{"compound": "Fe5Rh", "system": "slab cut parallel to the (100) plane, ≈13 Å thick, Fe → Os substitution at the outermost Fe sites", "method": "r²SCAN", "net magnetic moment [μB/atom]": 1.91}
{"compound": "SrAu2Ge2", "space_group": "P4/nmm", "system": "(110) face, t_film = 4.4 Å", "method": "r²SCAN", "remark": "doubtful", "density of states within about 0.2 eV of the Fermi level [states/eV per atom]": 0.409}
{"compound": "ordered ZnSe0.5Te0.5", "space_group": "R3m", "method": "AM05", "calculated band gap [eV]": 0.67, "observed": "ZnSe0.5Te0.5 (alloy, F-43m): band gap 2.3 eV"}
{"compound": "ThCoSb", "space_group": "F-43m", "system": "Pt(Co), sublattice concentration 1/8", "method": "HSE06", "calculated widest gap near the Fermi level [eV]": 1.077, "calculated gap between filled and empty levels [eV]": 0.000}
{"compound": "Pt2NiAg", "system": "slab cut parallel to the (11-20) plane, approximately 8 Å thick", "method": "r²SCAN", "work function [eV]": 4.64}
{"compound": "TiTa5", "space_group": "P21/m", "system": "Mo(Ti), sublattice concentration 1/4", "method": "PBEsol", "substitution energy [eV]": -0.50}
{"compound": "ordered HfZr0.5Ti0.5N", "space_group": "Amm2", "system": "neutral Hf(Zr), supercell of 24 atoms", "method": "PBEsol", "density of states within about 0.4 eV of the Fermi level [states/eV per atom]": 0.470}
{"compound": "W5Cr3N8", "space_group": "P3m1", "method": "PBEsol+DMFT", "largest lasting moment of a d shell in the paramagnet [μB]": 1.921, "largest instantaneous moment of a d shell [μB]": 2.484}
{"compound": "beta-TeO3", "system": "Zr(Te), sublattice concentration 1/8", "method": "PBEsol", "net spin moment of the cell [μB]": 2, "largest spin moment on one atom [μB]": 0.126}
{"compound": "Zr2TiNi", "space_group": "P4mm", "system": "(110) face, t_film = 6.5 Å", "method": "EAM (force field)", "surface energy [J/m2]": 1.63}
{"compound": "K2PtSb2", "space_group": "Cmcm", "system": "(010) face, t_film = 14.5 Å", "method": "HISS", "calculated band gap [eV]": 1.27}
{"compound": "La5Si3O", "space_group": "Fmmm", "system": "neutral Va(La) (17-fold site), supercell of 36 atoms", "method": "r²SCAN", "mean outward shift of the defect site's first shell of neighbours [Å]": 0.323, "largest shift of a host atom [Å]": 0.656}
{"compound": "Mg2Sc3Ni3", "space_group": "P63/mcm", "method": "TASK", "density of states within about 0.4 eV of the Fermi level [states/eV per atom]": 0.703}
{"compound": "alpha-PbO2-type GeO2", "system": "Pb(Ge), sublattice concentration 1/8", "method": "PBEsol", "calculated widest gap near the Fermi level [eV]": 1.241, "calculated gap between filled and empty levels [eV]": 1.241, "observed": "undoped GeO2 (amorphous): optical gap 5.6 eV (absorption edge, fused glass)"}
{"compound": "PdCuZn2", "space_group": "P4/mmm", "system": "In(Pd), sublattice concentration 1/8", "method": "r2SCAN+D3(BJ)-ATM", "remark": "doubtful", "substitution energy [eV]": 1.78}
{"compound": "stannite Cu2ZnGeS4", "system": "Cl(S), 3.12% Cl doping", "method": "r²SCAN", "net spin moment of the cell [μB]": 1, "largest spin moment on one atom [μB]": 0.197}
{"compound": "W5Ag", "space_group": "Cmmm", "system": "(100) face, t_film = 9.1 Å", "method": "HSE06", "work function [eV]": 4.98}
{"compound": "K2Pd3Te4", "space_group": "Fmmm", "system": "Br(Te), sublattice concentration 1/16", "method": "HSE06", "calculated widest gap near the Fermi level [eV]": 0.876, "calculated gap between filled and empty levels [eV]": 0.000}
{"compound": "ZrBi", "space_group": "P4/nmm", "system": "(001) surface, 6.3 Å film", "method": "LDA", "remark": "doubtful: it includes the strain energy of another functional's geometry", "surface energy [J/m2]": 0.44}
{"compound": "Hf3Zr2Mn", "space_group": "Cmmm", "system": "(100) face, t_film = 7.3 Å", "method": "TM", "work function [eV]": 4.24}
{"compound": "B1 HfN", "system": "Ga(Hf), sublattice concentration 1/16", "method": "LDA", "remark": "doubtful: it includes the strain energy of another functional's geometry", "substitution energy [eV]": 4.51}
{"compound": "Sn2PtS5Se", "system": "two-dimensional structure", "method": "HSE12", "calculated widest gap near the Fermi level [eV]": 2.812, "calculated gap between filled and empty levels [eV]": 2.812}
{"compound": "Sc4AsS4", "space_group": "I4/m", "method": "v2-sregTM", "density of states within about 0.4 eV of the Fermi level [states/eV per atom]": 0.305}
{"compound": "TaMo2Se6", "space_group": "Cm", "system": "two-dimensional structure, thickness 1 layer", "method": "rVV10", "work function [eV]": 5.42}
{"compound": "wolframite-type ScNbO4", "space_group": "P2/c", "system": "Mn substituting for Sc, 1 in 4", "method": "HSE06", "lattice constant a [Å]": 4.774, "lattice constant b [Å]": 5.679, "lattice constant c [Å]": 5.040, "mean distance from the doped site to its 6 nearest neighbours [Å]": 2.040, "change in volume per atom [%]": -1.514}
{"compound": "pyrochlore Gd2Ti2O7", "system": "Ta(Ti), sublattice concentration 1/8", "method": "MACE-MPA-0 (machine-learned potential)", "substitution energy [eV]": 0.27}
{"compound": "AgZn2AlTe4", "space_group": "I-42m", "system": "In substituting for Al, 1 in 4", "method": "vdW-DF-cx", "remark": "doubtful: it includes the strain energy of another functional's geometry", "substitution energy [eV]": 0.45}
{"compound": "FeGa2Al6", "system": "(10-10) film, about 12 Å thick (on the ordered crystal's own axes)", "method": "SOGGA", "net magnetic moment [μB/atom]": 0.06}
{"compound": "Sb2AsS2", "space_group": "C2/m", "system": "Mo substituting for Sb (3-fold site), 1 in 12", "method": "vdW-DF-cx", "remark": "doubtful: it includes the strain energy of another functional's geometry", "substitution energy [eV]": 1.64}
{"compound": "GeSi13", "space_group": "R3", "system": "neutral Si(i), 28-atom supercell, Si-rich conditions", "method": "optB88-vdW", "remark": "doubtful: it includes the strain energy of another functional's geometry", "formation energy [eV]": 4.52}
{"compound": "AgAuS", "space_group": "P21/m", "system": "neutral Va(S), supercell size: 36 atoms, reference: pure elements", "method": "LDA", "remark": "doubtful: it includes the strain energy of another functional's geometry", "formation energy [eV]": 2.68}
{"compound": "15R-SiC", "system": "Cd(Si) (site 5 of 5), sublattice concentration 1/35", "method": "r2SCAN+rVV10", "net spin moment of the cell [μB]": 2, "largest spin moment on one atom [μB]": 0.287}